HSE predicts that a Ge dangling bond (Ge_3≡Ge•) with added F near the GeO2/Ge(001) interface (1.5 angstroms inside the germanium from interface 2) (remark: one site in one model; the site was built around H, so may be tight; a lower structure may be missing; not checked against measurements) has a fluorine binding energy at εF = ε_VBM(Ge), taking interstitial F at a depth of 7.5 Å in Ge as the reference (positive when binding is favourable) of 2.11 eV, an energy required to move the bound F to an interstitial site 7.5 Å into the Ge when the Fermi level lies at mid-gap of Ge of 1.68 eV and a BE vs. interstitial F at depth 7.5 Å in Ge (EF at Ge CB edge, positive = bound) of 1.01 eV.